Computed values

interstitial H near the interface of SiO2 on the polar faces of 4H-SiC, 0.6 Å into the amorphous SiO2 from interface 1, the Si face, (0001), of 4H-SiC against SiO2, bonded to 1 Si at charge +1, bonded to 1 Si at charge -1 / HSE06 (remark: one site in one model; this method missed its lab check) / Et − Ev (+1/0), 4H-SiC: 1.38 eV / depth of the +1/0 charge transition level below the conduction band edge of 4H-SiC: 1.75 eV / (+1/0) charge transition level above the a-SiO2 VBM: 3.59 eV / CTL (+1/0) depth below the a-SiO2 CBM: 3.88 eV / Et − Ev (0/-1), 4H-SiC: 2.25 eV / depth of the 0/-1 charge transition level below the conduction band edge of 4H-SiC: 0.89 eV